DFT results

## Fe₂Rb₂As₂O₇ (space group No. 44)
PBE+U results
calculated gap between occupied and unoccupied bands at the sampled k-points (may overestimate the band gap, reported as 0 below 0.1 eV): 2.75 eV

## Ba2SrCr3O9 (space group P1)
r2SCAN results
calculated gap between occupied and unoccupied bands at the sampled k-points (may overestimate the band gap, reported as 0 below 0.1 eV): 0.20 eV